Simulation summary

Calculations on the intermediate in the aqueous cleavage of the Si-O bond of Si(CH3)(OH)2-OSiH3 (a cluster model of a low-k organosilicate) by HO2⁻ (keeping its O-O bond) (3 further explicit waters, etchant at 1 mol/L, associative path; at this point: adduct) with B3LYP-D4/C-PCM yield a d(Si–O) for the bond to the leaving group of 1.761 Å.

Calculations on the second transition state in the aqueous cleavage of the Si-O bond of Si(CH3)2(OH)-OSi(OH)3 (a cluster model of a low-k organosilicate) by water (3 further explicit waters, in pure water, associative path; at this point: H transfer) with B3LYP-D4/C-PCM yield a d(Si–O) for the bond to the leaving group of 1.819 Å and a modulus of the imaginary frequency ωi of 469 cm⁻¹.

With B3LYP-D4/C-PCM, we obtain for the third transition state in the aqueous cleavage of the Si-O bond of SiF3-OB(OH)2 (a cluster model of borosilicate glass) by HF with H3O⁺ (3 further explicit waters, etchant at 1 mol/L, its parts already together, associative path; at this point: Si-O breaks) a d(Si–O) for the bond to the leaving group of 2.994 Å and a modulus of the imaginary frequency ωi of 61 cm⁻¹.

With ωB97X-D3(BJ), we obtain for gaseous SiOFBr⁺ (doublet, cation of: bromofluorooxosilicon) a Si–O distance of 1.616 Å, a Si–F distance of 1.536 Å, a Si–Br distance of 2.074 Å, a bromine–silicon–fluorine angle of 125 deg, a bromine–silicon–oxygen angle of 120 deg and a fluorine–silicon–oxygen angle of 116 deg.

With B3LYP-D4/C-PCM, we obtain for the third transition state in the aqueous cleavage of the Si-O bond of SiF3-OSi(OH)3 (a cluster model of SiO2) by OH⁻ with N(CH3)4⁺ (3 further explicit waters, etchant at 1 mol/L, its parts already together, associative path; at this point: 3 H transfers) a d(Si–O) for the bond to the leaving group of 1.829 Å and a modulus of the imaginary frequency ωi of 456 cm⁻¹.

Calculations on the first intermediate in the aqueous cleavage of the Si-O bond of Si(OH)2F-OSiH3 (a cluster model of SiO2) by water (helped by H2SO4) (3 further explicit waters, etchant at 1 mol/L, its parts already together, associative path; at this point: adduct) with B3LYP-D4/C-PCM yield a d(Si–O) for the bond to the leaving group of 1.642 Å.

With B3LYP-D4/C-PCM, we obtain for the intermediate in the aqueous cleavage of the Si-O bond of Si(OH)3-OSi(OH)3 (a cluster model of SiO2) by water (helped by HF) (3 further explicit waters, etchant at 1 mol/L, associative path; at this point: adduct) a d(Si–O) for the bond to the leaving group of 1.738 Å.

With B3LYP-D4/C-PCM, we obtain for the third transition state in the aqueous cleavage of the Si-O bond of Si(OH)-O at a corner of the prism Si6O9, on the edge between its two triangles, whose other corners bear H (a cluster model of SiO2) by HF2⁻ (3 further explicit waters, etchant at 1 mol/L, associative path; at this point: Si-O breaks and H transfer) a d(Si–O) for the bond to the leaving group of 1.969 Å and a modulus of the imaginary frequency ωi of 624 cm⁻¹.

Calculations on the first transition state in the aqueous cleavage of the Si-O bond of Si(OCH3)2(CH2CH2CH3)-OCH3 by OH⁻ (3 further explicit waters, etchant at 1 mol/L, associative path; at this point: Si-O forms) with B3LYP-D4/C-PCM yield a d(Si–O) for the bond to the leaving group of 1.671 Å, a modulus of the imaginary frequency ωi of 162 cm⁻¹, a Si···O distance for the bond being formed of 2.431 Å and a forming bond–leaving group bond angle of 79 deg.

Calculations on the second intermediate in the aqueous cleavage of the Si-O bond of C6H18O3Si3 (SMILES C[Si]1(C)O[Si](C)(C)[O:2][Si:1](C)(C)O1, between its mapped atoms) by acid hydrolysis with H3O⁺ (3 further explicit waters, etchant at 1 mol/L, associative path; at this point: adduct) with B3LYP-D4/C-PCM yield a d(Si–O) for the bond to the leaving group of 2.032 Å.

With B3LYP-D4/C-PCM, we obtain for the third transition state in the aqueous cleavage of the Si-O bond of Si(OSi(OH)3)(OH)2-OSi(OH)3 (a cluster model of SiO2) by HF2⁻ (3 further explicit waters, etchant at 1 mol/L, associative path; at this point: Si-O breaks) a d(Si–O) for the bond to the leaving group of 2.280 Å and a modulus of the imaginary frequency ωi of 140 cm⁻¹.

Calculations on the first intermediate in the aqueous cleavage of the Si-O bond of Si(OSiH3)2Cl-OSiH3 (a cluster model of SiO2) by water (helped by H3PO4) (3 further explicit waters, etchant at 1 mol/L, associative path; at this point: adduct) with B3LYP-D4/C-PCM (remark: a structure keeps a stray imaginary mode) yield a d(Si–O) for the bond to the leaving group of 1.620 Å.

Calculations on the first transition state in the aqueous cleavage of the Si-O bond of SiF-O at a corner of the cage Si4O6, whose other corners bear H (a cluster model of SiO2) by OH⁻ (3 further explicit waters, etchant at 1 mol/L, associative path; at this point: Si-O forms and H transfer) with B3LYP-D4/C-PCM yield a d(Si–O) for the bond to the leaving group of 1.641 Å, a modulus of the imaginary frequency ωi of 68 cm⁻¹, a Si···O distance for the bond being formed of 2.895 Å and a forming bond–leaving group bond angle of 75 deg.

Calculations on the third transition state in the aqueous cleavage of the Si-O bond of Si(OH)3-OZr(OH)3 (a cluster model of a silicate of Zr) by OH⁻ (3 further explicit waters, etchant at 1 mol/L, associative path; at this point: Si-O breaks) with B3LYP-D4/C-PCM yield a d(Si–O) for the bond to the leaving group of 2.285 Å and a modulus of the imaginary frequency ωi of 181 cm⁻¹.

Calculations on the third intermediate in the aqueous cleavage of the Si-O bond of SiF3-OSi(NH2)3 (a cluster model of silicon oxynitride) by HF2⁻ (3 further explicit waters, etchant at 1 mol/L, associative path; at this point: adduct) with B3LYP-D4/C-PCM yield a d(Si–O) for the bond to the leaving group of 1.719 Å.

With B3LYP-D4/C-PCM, we obtain for the second transition state for Si–O bond cleavage by aqueous F⁻ in the SiO₂ cluster model Si(OH)₂F-OSiH₃ (3 further explicit waters, etchant at 1 mol/L, associative path; at this point: Si-O breaks) a d(Si–O) for the bond to the leaving group of 2.591 Å and a modulus of the imaginary frequency ωi of 106 cm⁻¹.